At the DFT (LDA) level, Cd2Hg2S3Se in Pm shows a V/N of 24.6 Å³ per atom. According to PET-OMAD-S+D3(BJ) (machine-learned potential), LiCuIn2Se2S2 in C2 has a V/N of 22.2 Å³ per atom. At the DFT-PBEsol level, LaB2C in R-3m shows a V/N of 12.6 Å³ per atom. At the r2SCAN+D3(BJ) level, N in C2221 (remark: doubtful: two programs disagree under rev-vdW-DF2) shows a V/N of 19.5 Å³ per atom. At the DFT-PBEsol level, Ni5Ge in Cmme (no spin) shows a V/N of 10.7 Å³ per atom. According to DFT-PBEsol, K2HfHF5 in Amm2 (at 16 GPa) has a V/N of 11.0 Å³ per atom. At the rev-vdW-DF2 level, Sn2CuO3 in Pmmn shows a V/N of 14.7 Å³ per atom. According to SevenNet-l3i5 (machine-learned potential), SrZnBiF in P4/nmm ((001) in-plane biaxial strain of +0.5%) has a V/N of 24.5 Å³ per atom. According to DFT (r2SCAN), In3Al5PAs7 in Pm has a V/N of 24.5 Å³ per atom. At the hybrid DFT (HSE06) level, Ga2S2Te in I4_1md (+1% axial strain in the [100] direction) (remark: doubtful: the cell may not be fully relaxed) shows a V/N of 26.4 Å³ per atom. At the DFT-PBEsol level, GaIn4As2Sb3 in I-4m2 (+1% axial strain in the [100] direction) shows a V/N of 30.9 Å³ per atom. At the HISS level, BaPdBi2 in Cmcm shows a V/N of 30.6 Å³ per atom.